Computed values

crystal & space group & system & method & result \\
\hline
hexagonal Hf$_3$P$_2$S$_3$ & P$\bar{6}$2m & -3% (0001) biaxial strain & PBE & strain normal to the (0001) plane 1.574 % \\
monoclinic MgZnO$_2$ & Pm & -1% (010) biaxial strain & PBE & mean electron mass 0.26 electron masses \\